Crystal  System  Functional  Remark  Result
Mo(110) (clean surface)  surface Mo atom (bonded to 10 Mo, and to 2 C of the adsorbate; 0.1 Å above the adsorbate-free surface's top heavy atom; one of 2 alike) beside intact adsorbed RuCp2, adsorbed at an areal density of 0.89/nm²  RPBE ΔSCF on r²SCAN+rVV10 geometries  its lab check passed, but had no case like this; partly dissociated, with a bond stretched by over 18%  binding energy of the Mo 3d5/2 photoemission line (zero at the Fermi level, calibrated using one measured line) 227.76 eV; ΔEB(Mo 3d5/2) relative to the substrate line -0.13 eV
(101) surface of α-cristobalite SiO2 with a single-silanol density of 4.9 nm⁻²  Mo atom (in C8H20MoN3; bonded to 3 N, and to O of the surface) of the adsorbed product of the step O-Mo(NtBu)2(NMe2)* + NH3 → O-Mo(NtBu)2(NH2)* + HNMe2 (earlier: Mo(NtBu)2(NMe2)2 binds at O-H and loses NMe2 as HNMe2), adsorbed at an areal density of 0.61/nm²  HSE06 ΔSCF on r²SCAN+rVV10 geometries  its lab check passed, but had no case like this; its calibration, in a metal, may not carry over; the product may have lower forms; less sure for a transition metal in a compound  Mo 3d5/2 XPS peak position on a binding-energy scale zeroed at the adsorbate-free surface's vacuum level and calibrated with one measured line 237.10 eV
bare Cu(111)  Mo atom (in ClMoO2; bonded to 2 O and Cl, and to Cu of the surface) of the adsorbed product of the step MoO2Cl2 → MoO2Cl* + Cl*, coverage 1.14 per nm²  r²SCAN ΔSCF on r²SCAN+rVV10 geometries  its lab check passed, but had no case like this; its calibration, in a metal, may not carry over; the product may have lower forms; less sure for a transition metal in a compound  binding energy of the Mo 3d5/2 photoemission line (zero at the Fermi level, calibrated using one measured line) 229.56 eV
Ru(0001) (clean surface)  Mo atom (in Cl4Mo; bonded to 4 Cl, and to Ru of the surface) of the adsorbed product of the step MoCl5 → MoCl4* + Cl*, adsorbed at an areal density of 0.99/nm²  RPBE ΔSCF on r²SCAN+rVV10 geometries  its lab check passed, but had no case like this; its calibration, in a metal, may not carry over; the product may have lower forms; about the mean of a spin-split line; less sure for a transition metal in a compound  binding energy of the Mo 3d5/2 photoemission line (zero at the Fermi level, calibrated using one measured line) 228.12 eV
W(110) (clean surface)  Mo atom (in ClMo; bonded to Cl, and to 4 W of the surface) of the adsorbed product of the step MoCl3* → MoCl2* + Cl* (earlier: MoCl5 dissociates at its bond to Cl, then the fragment gives Cl to the face), adsorbed at an areal density of 0.88/nm²  RPBE ΔSCF on r²SCAN+rVV10 geometries  its lab check passed, but had no case like this; one Cl had left the Mo atom beforehand, which the equation doesn't show; its calibration, in a metal, may not carry over; the product may have lower forms; less sure for a transition metal in a compound  binding energy of the Mo 3d5/2 photoemission line (zero at the Fermi level, calibrated using one measured line) 227.18 eV
hydroxyl-terminated α-Al2O3(0001) at a bridging OH coverage of 15.3 nm⁻²  Mo atom (in Cl3HMoO; bonded to O and 3 Cl, and to O of the surface) of the adsorbed product of the step O-MoCl4* + H2O → O-MoCl3(OH)* + HCl (earlier: MoCl5 binds at O-H and loses Cl as HCl), adsorbed at an areal density of 0.73/nm²  HSE06 ΔSCF on r²SCAN+rVV10 geometries  its lab check passed, but had no case like this; its calibration, in a metal, may not carry over; the product may have lower forms; less sure, as electrons probably drifted into a level that the hole pulls down; about the mean of a spin-split line; functionals disagree widely; less sure for a transition metal in a compound  Mo 3d5/2 XPS peak position on a binding-energy scale zeroed at the adsorbate-free surface's vacuum level and calibrated with one measured line 236.72 eV
Co(0001) (clean surface)  Mo atom (in F5Mo; bonded to 5 F, and to Co of the surface) of reacted MoF6 (split into F5Mo (on Co) and F (on Co)), adsorbed at an areal density of 1.19/nm²  r²SCAN ΔSCF on r²SCAN+rVV10 geometries  its lab check passed, but had no case like this; its calibration, in a metal, may not carry over; other products may be lower; about the mean of a spin-split line; less sure for a transition metal in a compound  binding energy of the Mo 3d5/2 photoemission line (zero at the Fermi level, calibrated using one measured line) 229.71 eV